Compound; Space group; Case; Functional; Remark; Result
InGaZnO4; P2/m; vacancy of In, Ga and Zn ordered in rows, charge -1, spin 1, on the In site with 6 O at a mean 2.19 Å, about C2h symmetry, nucleus: In with 6 O at 2.15 to 2.21 Å, 3.82 Å from the atom with the most spin, mean of 2 alike; DD-PBE0 on HSE06 geometries; this charge is never the stable one; "e²Qq/h of ¹¹⁵In 148 MHz; spin density integrated over the atom's Voronoi cell 0.000 electrons"
bixbyite indium oxide; -; V(In) center, charge +2, spin 3/2, on the In site with 6 O at a mean 2.19 Å, about C2 symmetry, nucleus: In with 6 O at 2.15 to 2.24 Å, 4.79 Å from the atom with the most spin; r2SCAN on HSE06 geometries; "a lower, rearranged state exists; the state is in doubt; the ground state is unsure; the sign means little, as η is near 1"; e²Qq/h of ¹¹⁵In -77.4 MHz